Computed values

We ran DFT (r2SCAN) on Y<sub>3</sub>SnC [Pm-3m] and found that its bandwidth of hyperbolic dispersion is 0.00 eV, its chroma √(a*² + b*²) is 8, its lightness in CIE L*a*b* colour space is 72, its a* is 0.00, its b* component in CIE L*a*b* color space is 8 and its minimum plasma frequency over polarization directions is 3.14 eV.
We ran DFT (r2SCAN) on HfMo2 [P63/mmc] and found that its bandwidth of hyperbolic dispersion is 0.00 eV, its chroma √(a*² + b*²) is 3, its lightness in CIE L*a*b* colour space is 83, its a* is 2, its b* component in CIE L*a*b* color space is 3 and its minimum plasma frequency over polarization directions is 4.24 eV.
We ran DFT (r2SCAN) on CaMgAl [Imma] and found that its bandwidth of hyperbolic dispersion is 0.00 eV, its chroma √(a*² + b*²) is 7, its lightness in CIE L*a*b* colour space is 85, its a* is 2, its b* component in CIE L*a*b* color space is 7 and its minimum plasma frequency over polarization directions is 4.65 eV.
When Th<sub>2</sub>ScB<sub>6</sub>C<sub>3</sub> [P6/mmm] is calculated with DFT (r2SCAN), the bandwidth of hyperbolic dispersion is 0.00 eV, the chroma √(a*² + b*²) is 6, the lightness in CIE L*a*b* colour space is 70, the a* is -3, the b* component in CIE L*a*b* color space is 6 and the minimum plasma frequency over polarization directions is 4.29 eV.
We ran r²SCAN+rVV10 on AgO [C2/c] and found that its bandwidth of hyperbolic dispersion is 0.48 eV, its chroma √(a*² + b*²) is 7, its lightness in CIE L*a*b* colour space is 67, its a* is 2, its b* component in CIE L*a*b* color space is -7 and its minimum plasma frequency over polarization directions is 1.90 eV.
We ran DFT (r2SCAN) on PbNbS2 [P63/mmc] and found that its bandwidth of hyperbolic dispersion is 0.38 eV, its chroma √(a*² + b*²) is 3, its lightness in CIE L*a*b* colour space is 69, its a* is -1, its b* component in CIE L*a*b* color space is -3 and its minimum plasma frequency over polarization directions is 2.61 eV.
We ran r²SCAN+rVV10 on GaTh2N2 [P4/nmm] and found that its bandwidth of hyperbolic dispersion is 0.35 eV, its chroma √(a*² + b*²) is 15, its lightness in CIE L*a*b* colour space is 70, its a* is 11, its b* component in CIE L*a*b* color space is 11 and its minimum plasma frequency over polarization directions is 1.78 eV.
We ran DFT (r2SCAN) on Ca2Zn6Ge3 [P-62m] and found that its bandwidth of hyperbolic dispersion is 0.11 eV, its chroma √(a*² + b*²) is 6, its lightness in CIE L*a*b* colour space is 77, its a* is 0.00, its b* component in CIE L*a*b* color space is -6 and its minimum plasma frequency over polarization directions is 2.19 eV.
When InNbS<sub>2</sub> [P-6m2] is calculated with r²SCAN+rVV10, the bandwidth of hyperbolic dispersion is 0.07 eV, the chroma √(a*² + b*²) is 3, the lightness in CIE L*a*b* colour space is 69, the a* is 2, the b* component in CIE L*a*b* color space is -3 and the minimum plasma frequency over polarization directions is 2.50 eV.
When Ca8Pd7 [Pm-3m] is calculated with DFT (r2SCAN), the bandwidth of hyperbolic dispersion is 0.00 eV, the chroma √(a*² + b*²) is 13, the lightness in CIE L*a*b* colour space is 85, the a* is 3, the b* component in CIE L*a*b* color space is 13 and the minimum plasma frequency over polarization directions is 3.49 eV.
We ran DFT (r2SCAN) on CaPb<sub>3</sub>Sn [Cmmm] and found that its bandwidth of hyperbolic dispersion is 0.00 eV, its chroma √(a*² + b*²) is 1, its lightness in CIE L*a*b* colour space is 91, its a* is -1, its b* component in CIE L*a*b* color space is 1 and its minimum plasma frequency over polarization directions is 4.74 eV.
We ran r²SCAN+rVV10 on Na<sub>2</sub>InPb [P4/mmm] and found that its bandwidth of hyperbolic dispersion is 0.45 eV, its chroma √(a*² + b*²) is 4, its lightness in CIE L*a*b* colour space is 88, its a* is -2, its b* component in CIE L*a*b* color space is -4 and its minimum plasma frequency over polarization directions is 5.24 eV.
When Zr<sub>2</sub>PbC MAX phase is calculated with r²SCAN+rVV10, the bandwidth of hyperbolic dispersion is 0.00 eV, the chroma √(a*² + b*²) is 4, the lightness in CIE L*a*b* colour space is 77, the a* is -3, the b* component in CIE L*a*b* color space is 2 and the minimum plasma frequency over polarization directions is 3.07 eV.
We ran DFT (r2SCAN) on CaIrSn<sub>2</sub> [Cmcm] and found that its bandwidth of hyperbolic dispersion is 0.00 eV, its chroma √(a*² + b*²) is 2, its lightness in CIE L*a*b* colour space is 74, its a* is -2, its b* component in CIE L*a*b* color space is 1 and its minimum plasma frequency over polarization directions is 3.29 eV.
We ran DFT (r2SCAN) on SrMg<sub>4</sub> [I4/mmm] and found that its bandwidth of hyperbolic dispersion is 0.00 eV, its chroma √(a*² + b*²) is 2, its lightness in CIE L*a*b* colour space is 88, its a* is -1, its b* component in CIE L*a*b* color space is -2 and its minimum plasma frequency over polarization directions is 6.21 eV.
When RbRh<sub>2</sub>P<sub>2</sub> [I4/mmm] is calculated with r²SCAN+rVV10, the bandwidth of hyperbolic dispersion is 0.28 eV, the chroma √(a*² + b*²) is 10, the lightness in CIE L*a*b* colour space is 65, the a* is 0.00, the b* component in CIE L*a*b* color space is -10 and the minimum plasma frequency over polarization directions is 1.10 eV.
We ran DFT (r2SCAN) on ZrRhCu<sub>2</sub> [I4/mmm] and found that its bandwidth of hyperbolic dispersion is 0.00 eV, its chroma √(a*² + b*²) is 4, its lightness in CIE L*a*b* colour space is 78, its a* is -2, its b* component in CIE L*a*b* color space is -3 and its minimum plasma frequency over polarization directions is 3.82 eV.
We ran DFT (r2SCAN) on Mg<sub>2</sub>Hg [P4/nmm] and found that its bandwidth of hyperbolic dispersion is 0.00 eV, its chroma √(a*² + b*²) is 4, its lightness in CIE L*a*b* colour space is 92, its a* is -2, its b* component in CIE L*a*b* color space is 4 and its minimum plasma frequency over polarization directions is 7.01 eV.
We ran DFT (r2SCAN) on ZrPdBi [F-43m] and found that its bandwidth of hyperbolic dispersion is 0.00 eV, its chroma √(a*² + b*²) is 5, its lightness in CIE L*a*b* colour space is 72, its a* is 0.00, its b* component in CIE L*a*b* color space is -5 and its minimum plasma frequency over polarization directions is 3.82 eV.
When BaGe<sub>3</sub> [P6<sub>3</sub>/mmc] is calculated with r²SCAN+rVV10, the bandwidth of hyperbolic dispersion is 1.43 eV, the chroma √(a*² + b*²) is 1, the lightness in CIE L*a*b* colour space is 78, the a* is -1, the b* component in CIE L*a*b* color space is -1 and the minimum plasma frequency over polarization directions is 2.64 eV.
We ran r²SCAN+rVV10 on Hg<sub>7</sub>Sb<sub>2</sub> [R-3] and found that its bandwidth of hyperbolic dispersion is 0.00 eV, its chroma √(a*² + b*²) is 3, its lightness in CIE L*a*b* colour space is 89, its a* is 0.00, its b* component in CIE L*a*b* color space is 3 and its minimum plasma frequency over polarization directions is 1.94 eV.
We ran DFT (r2SCAN) on Y<sub>2</sub>Ru<sub>2</sub>Ge [Immm] and found that its bandwidth of hyperbolic dispersion is 0.00 eV, its chroma √(a*² + b*²) is 2, its lightness in CIE L*a*b* colour space is 75, its a* is 2, its b* component in CIE L*a*b* color space is -1 and its minimum plasma frequency over polarization directions is 2.39 eV.
When Li<sub>2</sub>In<sub>3</sub> [P4/mmm] is calculated with DFT (r2SCAN), the bandwidth of hyperbolic dispersion is 0.00 eV, the chroma √(a*² + b*²) is 0.00, the lightness in CIE L*a*b* colour space is 93, the a* is 0.00, the b* component in CIE L*a*b* color space is 0.00 and the minimum plasma frequency over polarization directions is 5.11 eV.
We ran DFT (r2SCAN) on CuAl [Pm-3m] and found that its bandwidth of hyperbolic dispersion is 0.00 eV, its chroma √(a*² + b*²) is 2, its lightness in CIE L*a*b* colour space is 91, its a* is -1, its b* component in CIE L*a*b* color space is -1 and its minimum plasma frequency over polarization directions is 7.34 eV.
We ran DFT (r2SCAN) on LiPdGa2 [Fm-3m] and found that its bandwidth of hyperbolic dispersion is 0.00 eV, its chroma √(a*² + b*²) is 6, its lightness in CIE L*a*b* colour space is 78, its a* is -1, its b* component in CIE L*a*b* color space is -6 and its minimum plasma frequency over polarization directions is 7.24 eV.
We ran DFT (r2SCAN) on LiZrCu<sub>4</sub> [F-43m] and found that its bandwidth of hyperbolic dispersion is 0.00 eV, its chroma √(a*² + b*²) is 11, its lightness in CIE L*a*b* colour space is 79, its a* is 6, its b* component in CIE L*a*b* color space is 9 and its minimum plasma frequency over polarization directions is 4.05 eV.
We ran r²SCAN+rVV10 on ZnTe [Pm-3m] and found that its bandwidth of hyperbolic dispersion is 0.00 eV, its chroma √(a*² + b*²) is 12, its lightness in CIE L*a*b* colour space is 84, its a* is -7, its b* component in CIE L*a*b* color space is 9 and its minimum plasma frequency over polarization directions is 8.85 eV.
When HfTa<sub>8</sub> [I4/mmm] is calculated with DFT (r2SCAN), the bandwidth of hyperbolic dispersion is 0.00 eV, the chroma √(a*² + b*²) is 14, the lightness in CIE L*a*b* colour space is 70, the a* is 13, the b* component in CIE L*a*b* color space is 2 and the minimum plasma frequency over polarization directions is 5.54 eV.
We ran DFT (r2SCAN) on KAs8 [P-3m1] and found that its bandwidth of hyperbolic dispersion is 0.15 eV, its chroma √(a*² + b*²) is 6, its lightness in CIE L*a*b* colour space is 78, its a* is 3, its b* component in CIE L*a*b* color space is 5 and its minimum plasma frequency over polarization directions is 1.03 eV.
When PtInGa [F-43m] is calculated with r²SCAN+rVV10, the bandwidth of hyperbolic dispersion is 0.00 eV, the chroma √(a*² + b*²) is 33, the lightness in CIE L*a*b* colour space is 86, the a* is 1, the b* component in CIE L*a*b* color space is 33 and the minimum plasma frequency over polarization directions is 8.14 eV.
When LiMgGa [P3m1] is calculated with DFT (r2SCAN), the bandwidth of hyperbolic dispersion is 0.00 eV, the chroma √(a*² + b*²) is 8, the lightness in CIE L*a*b* colour space is 84, the a* is 1, the b* component in CIE L*a*b* color space is -8 and the minimum plasma frequency over polarization directions is 4.93 eV.
We ran DFT (r2SCAN) on Li<sub>2</sub>Mg<sub>2</sub>AuCd<sub>5</sub> [R-3m] and found that its bandwidth of hyperbolic dispersion is 0.00 eV, its chroma √(a*² + b*²) is 2, its lightness in CIE L*a*b* colour space is 93, its a* is -2, its b* component in CIE L*a*b* color space is -1 and its minimum plasma frequency over polarization directions is 6.95 eV.